When orthorhombic Ba₂PbBi₂ (Immm) is calculated with GGA-PBEsol, the E_form is -0.76 eV per atom. We ran r²SCAN on TaO(PO4) (P41) and found that its clamped-ion dielectric permittivity ε(∞) is 3.58, its min ω_opt(Γ) is 45 1/cm, its maximum zone-center phonon frequency with LO-TO splitting is 1201 1/cm and its mean infrared-active phonon frequency is 86 1/cm.